Computed values

* rock-salt LaS (No. 225): revTPSS density of states within about 0.4 eV of the Fermi energy 0.527 states/eV per atom
* orthorhombic Na2LiN3O6 (No. 44), (010) facet, d_slab = 15.4 Å: PBE+D4 (remark: doubtful: it includes the strain energy of another functional's geometry) surface energy 0.26 J/m²
* SnCSi6 (P-42m): PBEsol density of states within about 0.4 eV of the Fermi energy 0.211 states/eV per atom
* corundum-type In2O3, (0001) facet, d_slab = 9.8 Å: r2SCAN ionisation energy 6.54 eV [expt.: In2O3 (Ia-3): ionisation energy 8.15 eV]
* hexagonal TaN (No. 189), (10-10) facet, d_slab = 15.1 Å: r2SCAN vacuum work function 3.74 eV [expt.: TaN (phase not stated): work function 4.3 eV (film, approximate, gate metal)]
* rhombohedral Y2GeI2 (No. 166), neutral I self-interstitial, 35-atom cell, μi = μi(pure element): LDA (remark: doubtful: it includes the strain energy of another functional's geometry) energy of formation 1.04 eV
* rhombohedral GaAlO3 (No. 167): MACE-MPA-0 (machine-learned potential) volume 9.5 Å3/atom
* NiAs-type CrTe (No. 194), (11-20) facet, d_slab = 4.0 Å: r2SCAN vacuum work function 4.33 eV
* scheelite ThGeO4, (001) facet, d_slab = 11.5 Å: r2SCAN average distance from each atom to its closest neighbor 1.864 Å, extent of the slab's atomic coordinates along the surface normal 10.35 Å, separation of the closest pair of atoms 1.752 Å
* cubic ScIn3N4 (No. 215): PBE alloy formation enthalpy from the F-43m parent compounds ScN and InN 9.138 meV atom⁻¹
* trigonal InGaSb2 (No. 156), (11-20) facet, d_slab = 6.7 Å: WC calculated Eg 0.50 eV [expt.: bulk Ga0.5In0.5Sb (alloy, F-43m): band gap 0.34 eV]
* monoclinic GeSiO4 (No. 4), neutral O vacancy (site 3 of 4), 24-atom cell, μi = μi(pure element): PBEsol energy of formation 3.94 eV